{"compound": "Er3O2F5", "space_group": "Pnma, No. 62", "method": "DFT (r2SCAN)", "specific heat capacity at constant volume cV (T = 298 K) [J/(g K)]": 0.332}
{"compound": "Sn3GeO5", "space_group": "P21, No. 4", "method": "DFT (r2SCAN)", "lattice vibrational free energy at 50 K [meV atom⁻¹]": 54, "lattice vibrational free energy at 100 K [meV atom⁻¹]": 51, "lattice vibrational free energy at 200 K [meV atom⁻¹]": 36, "lattice vibrational free energy at 298 K [meV atom⁻¹]": 12, "lattice vibrational free energy at 600 K [meV atom⁻¹]": -99, "lattice vibrational free energy at 1000 K [meV atom⁻¹]": -302}
{"compound": "Bi2Hg3S2Cl8", "space_group": "C2/m", "method": "r2SCAN+rVV10", "mean phonon frequency ⟨ω⟩ for Bi atoms [1/cm]": 81, "mean phonon frequency ⟨ω⟩ for Hg atoms [1/cm]": 71, "mean phonon frequency ⟨ω⟩ for S atoms [1/cm]": 281, "mean phonon frequency ⟨ω⟩ for Cl atoms [1/cm]": 147}
{"compound": "Ag5AuF4", "space_group": "Cm, No. 8", "method": "DFT (r2SCAN)", "C46 [GPa]": 0.7}
{"compound": "WS2", "space_group": "P-6m2, No. 187", "method": "r2SCAN+rVV10 and r2SCAN", "mean energy of the longitudinal polar phonons [meV]": 46}
{"compound": "type-VIII clathrate Si", "method": "DFT (r2SCAN)", "C11 [GPa]": 159, "C12 [GPa]": 50.4, "C44 [GPa]": 49.5}
{"compound": "NiAl3", "space_group": "Pnma, No. 62", "method": "DFT (r2SCAN)", "phonon energy ħω below which 50% of the resistivity ρ(77 K) arises [meV]": 19}
{"compound": "MgCr2S4", "space_group": "Fd-3m", "method": "r2SCAN and PBEsol+U", "static dielectric constant": 11}
{"compound": "BaZr2F11", "space_group": "Ibam, No. 72", "method": "DFT (r2SCAN)", "remark": "has imaginary modes; without LO-TO splitting", "highest phonon wavenumber at q = 0 (without LO–TO splitting) [1/cm]": 590}
{"compound": "anti-K2NiF4-type K4OBr2", "method": "r2SCAN + SOC", "intrinsic charge-carrier density (ni, 900 K) [cm⁻³]": 2.8e+16}
{"compound": "LiSi", "space_group": "I41/a, No. 88", "method": "HSE06 + SOC", "intrinsic charge-carrier density (ni, 300 K) [cm⁻³]": 1.1e+17, "intrinsic charge-carrier density (ni, 600 K) [cm⁻³]": 3.8e+18, "intrinsic charge-carrier density (ni, 900 K) [cm⁻³]": 2e+19}
{"compound": "ordered Hf0.5Ti0.5N", "space_group": "I41/amd, No. 141", "method": "PBEsol + SOC", "relative increase in electrical resistivity with temperature at room temperature [% per K]": 0.41, "electrical resistivity at 77 K [micro-ohm cm]": 2.3, "lowest 8 nm nanowire resistivity among the three axes at room temperature [micro-ohm cm]": 24, "current-weighted average electron MFP ⟨ℓ⟩ at room temperature [nm]": 3.5, "transport relaxation time τtr (Drude model, 300 K) [fs]": 4.3, "electronic heat conductivity λe at room temperature by the Wiedemann–Franz–Lorenz law [W/(m K)]": 35}